First-principles data

Task: estimate the r²SCAN with HSE06 band edges result for Cl replacing O (ClO) in Ca2ZnO3 in Cmc2_1, #36 (8b lattice site, (x, y, z) = (0.15, 0.18, 0.51), growth limit where this defect forms most easily) (remark: further charges may be stable).
Answer: formation energy with Fermi level in mid gap 0.76 eV

Task: estimate the r²SCAN with HSE06 band edges result for a Rb interstitial (Rb_i) in Rb2PdF6 in Fm-3m, #225 (at the allowed chemical potentials that minimize its formation energy) (remark: further charges may be stable).
Answer: formation energy with Fermi level in mid gap -0.02 eV